First-principles data

Crystal; System; Functional; Remark; Lattice parameter along the M–O–M chain direction [Å]; Lattice parameter along the halide-bridged direction [Å]; Vertical distance between the topmost and bottommost atoms [Å]; Dimerization amplitude Δd, long minus short M–M distance across the halogen bridges [Å]; 2D stress along the M–O chain direction, tension positive [N/m]; 2D stress σ along the halide-bridged axis, positive for tension [N/m]
an NbOI2-type monolayer of NbOCl2; at -1% biaxial strain, relaxed from a polar start; LDA; "not checked against measurements; it has no polar well"; 3.783; 6.525; 3.86; 0.745; -1.73; -0.68